According to r2SCAN meta-GGA, BiSrO₃ (#146) (calculated at 300 K) has a frequency below which heat is carried (50%) of 39 cm-1 and a frequency below which heat is carried (90%) of 122 cm-1.

At the r2SCAN meta-GGA level, AlCuTeSe (#24) (calculated at 600 K) shows a frequency below which heat is carried (50%) of 30 cm-1 and a frequency below which heat is carried (90%) of 65 cm-1.

At the r2SCAN and r2SCAN+rVV10 level, SnAl₂Te (#122) (remark: signs depend on the cell's orientation) shows a Pockels coefficient (r63) of 3.30 pm/V and a Pockels coefficient (r41) of 2.99 pm/V.

According to HSE06 + SOC, holes in half-Heusler ScAuSn (F-43m) has a highest power factor over relaxation time (300 K) of 6.4 ×10¹⁰ W/(m K² s), a highest power factor over relaxation time (600 K) of 17 ×10¹⁰ W/(m K² s) and a highest power factor over relaxation time (900 K) of 30 ×10¹⁰ W/(m K² s).